Calculated properties

We ran DFT-HSE06 on tungsten at an interstitial site in monoclinic hafnium dioxide (net spin moment: 0 μB for charge +6, 1 μB for charge +5) (remark: an unsure charge correction) and found that its (6+/5+) defect level above the top of the valence band is 0.96 eV and its (6+/5+) defect level below the bottom of the conduction band is 4.76 eV.
When a calcium substitutional on aluminum in magnesium aluminum oxide spinel is calculated with DFT-HSE06 (remark: a lower state may be missing; the host's gap may be too narrow; not checked against measurements), the (+/0) defect level above the top of the valence band is 0.35 eV, the donor ionization energy (+/0) is 6.83 eV, the acceptor ionization energy (0/-) is 0.81 eV and the (0/-) defect level below the bottom of the conduction band is 6.37 eV.